Calculated properties

third transition state in the aqueous cleavage of the Si-N bond of Si(NHSiH3)2(OH)-NHSiH3 (a cluster model of silicon nitride) by F⁻, 3 further explicit waters, etchant at 1 mol/L, associative path; at this point: Si-N breaks and H transfer by B3LYP-D4/C-PCM → d(Si–N) for the bond to the leaving group 2.155 Å, imaginary frequency (absolute value) 637 1/cm
first intermediate in the aqueous cleavage of the Si-N bond of Si(NH2)3-NH2 (a cluster model of silicon nitride) by HO2⁻ (keeping its O-O bond), 3 further explicit waters, etchant at 1 mol/L, associative path; at this point: adduct by B3LYP-D4/C-PCM → d(Si–N) for the bond to the leaving group 1.776 Å, new Si–O bond length 1.896 Å, angle between the newly bound group and the leaving group at the reaction center 87 °
fourth transition state in the aqueous cleavage of the Si-N bond of Si(NH2)2F-N(SiH3)2 (a cluster model of silicon nitride) by acid hydrolysis with H3O⁺, 3 further explicit waters, etchant at 1 mol/L, associative path; at this point: Si-O forms by B3LYP-D4/C-PCM → d(Si–N) for the bond to the leaving group 1.744 Å, imaginary frequency (absolute value) 43 1/cm, forming Si–O bond distance 2.777 Å, angle between the incoming and leaving groups at the reaction center 174 °
Si(NHSiH₃)(OH)₂-NHSiH₃ cluster model of silicon nitride at the third transition state of Si–N cleavage by OH⁻(aq), 3 further explicit waters, etchant at 1 mol/L, associative path; at this point: Si-N breaks and H transfer by B3LYP-D4/C-PCM → d(Si–N) for the bond to the leaving group 2.345 Å, imaginary frequency (absolute value) 110 1/cm
second activated complex formed as H₃PO₄ breaks the Si–N bond of Si(OH)₃–NH₂ (a cluster mimicking silicon nitride) in aqueous medium, 3 further explicit waters, etchant at 1 mol/L, associative path; at this point: Si-N breaks by B3LYP-D4/C-PCM → d(Si–N) for the bond to the leaving group 2.629 Å, imaginary frequency (absolute value) 104 1/cm
the third intermediate in the aqueous cleavage of the Si-N bond of Si(NH2)F2-NHSiH3 (a cluster model of silicon nitride) by F⁻, 3 further explicit waters, etchant at 1 mol/L, associative path; at this point: adduct by B3LYP-D4/C-PCM → d(Si–N) for the bond to the leaving group 1.722 Å, new Si–O bond length 1.655 Å, angle between the newly bound group and the leaving group at the reaction center 124 °
the first transition state in the aqueous cleavage of the Si-N bond of Si(NH2)3-NHSiH3 (a cluster model of silicon nitride) by water (helped by acetic acid), 3 further explicit waters, etchant at 1 mol/L, associative path; at this point: Si-O forms by B3LYP-D4/C-PCM → d(Si–N) for the bond to the leaving group 1.713 Å, imaginary frequency (absolute value) 102 1/cm, forming Si–O bond distance 2.410 Å, angle between the incoming and leaving groups at the reaction center 86 °
the third intermediate in the aqueous cleavage of the Si-N bond of Si(NHSiH3)2(OH)-NHSiH3 (a cluster model of silicon nitride) by water (helped by H3PO4), 3 further explicit waters, etchant at 1 mol/L, associative path; at this point: adduct by B3LYP-D4/C-PCM → d(Si–N) for the bond to the leaving group 1.982 Å
first intermediate (INT1) of H₃PO₄-promoted hydrolytic Si–N scission in the SiN_x model cluster Si(NH₂)F₂-NHSiH₃ in water, 3 further explicit waters, etchant at 1 mol/L, associative path; at this point: adduct by B3LYP-D4/C-PCM → d(Si–N) for the bond to the leaving group 1.724 Å, new Si–O bond length 1.688 Å, angle between the newly bound group and the leaving group at the reaction center 122 °
first transition state in the aqueous cleavage of the Si-N bond of SiH(NH2)2-NHSiH3 (a cluster model of hydrogen-rich nitride or polysilazane) by HF with H3O⁺, 3 further explicit waters, etchant at 1 mol/L, its parts already together, associative path; at this point: Si-F forms and 4 H transfers by B3LYP-D4/C-PCM → d(Si–N) for the bond to the leaving group 1.706 Å, imaginary frequency (absolute value) 158 1/cm, forming Si–F bond distance 2.357 Å, angle between the incoming and leaving groups at the reaction center 84 °
first transition state in the aqueous cleavage of the Si-N bond of Si(NHSiH3)2(OH)-NHSiH3 (a cluster model of silicon nitride) by water (helped by ethylenediamine), 3 further explicit waters, etchant at 1 mol/L, associative path; at this point: Si-O forms by B3LYP-D4/C-PCM → d(Si–N) for the bond to the leaving group 1.722 Å, imaginary frequency (absolute value) 66 1/cm, forming Si–O bond distance 2.467 Å, angle between the incoming and leaving groups at the reaction center 79 °
second intermediate in the aqueous cleavage of the Si-N bond of Si(NH2)2F-NHSiH3 (a cluster model of silicon nitride) by F⁻, 2 further explicit waters, etchant at 1 mol/L, associative path; at this point: adduct by B3LYP-D4/C-PCM → d(Si–N) for the bond to the leaving group 1.740 Å, new Si–O bond length 1.669 Å, angle between the newly bound group and the leaving group at the reaction center 119 °